Simulation summary

Formula, Case, Method, Remark, Result
"Mo (110), bare", "reaction Mo(NMe2)4 → C8H23MoN4* + H* (by C-H scission; Mo(NMe2)4 = tetrakis(dimethylamido)molybdenum) at a full inhibitor layer of butanethiol (bound by BuSH → C4H9S* + ½ H2; 5.9 per nm²), less one molecule per cell,, lateral cell area: 1.54 nm²", r2SCAN+rVV10, an unconfirmed saddle, reacting C···H separation at the transition state 1.79 Å; reacting H···Mo separation at the transition state 2.23 Å; reacting C···Mo separation at the transition state 3.70 Å
"Ru (0001), bare", "reaction HfCp(OMe)3 → C8H13HfO3* + H* (by C-H scission; HfCp(OMe)3 = (cyclopentadienyl)trimethoxohafnium) at a full inhibitor layer of (dimethylamino)trimethylsilane (bound by SiMe3(NMe2) → SiC5H14N* + ½ H2; 1.9 per nm²), less one molecule per cell,, lateral cell area: 1.57 nm²", r2SCAN+rVV10, an unconfirmed saddle, reacting C···H separation at the transition state 1.49 Å; reacting H···Ru separation at the transition state 1.65 Å; reacting C···Ru separation at the transition state 2.14 Å
"W (110), bare", "reaction Hf(NMe2)4 → C8H23HfN4* + H* (by C-H scission; Hf(NMe2)4 = tetrakis(dimethylamido)hafnium) at a full inhibitor layer of butanethiol (bound by BuSH → C4H9* + S* + ½ H2; 2.7 per nm²), lateral cell area: 1.48 nm²", r2SCAN+rVV10, -, reacting C···H separation at the transition state 1.51 Å; reacting H···W separation at the transition state 1.97 Å; reacting C···W separation at the transition state 3.11 Å
"Cu (111), bare", "reaction HfCp(NMe2)3 → C11H22HfN3* + H* (by C-H scission; HfCp(NMe2)3 = (cyclopentadienyl)tris(dimethylamido)hafnium) at a full inhibitor layer of ethanethiol (bound by EtSH → C2H5S* + ½ H2; 6.1 per nm²), less one molecule per cell,, lateral cell area: 1.48 nm²", r2SCAN+rVV10, "the inhibitors move aside, over an unknown barrier", reacting C···H separation at the transition state 1.93 Å; reacting H···Cu separation at the transition state 1.91 Å; reacting C···Cu separation at the transition state 3.31 Å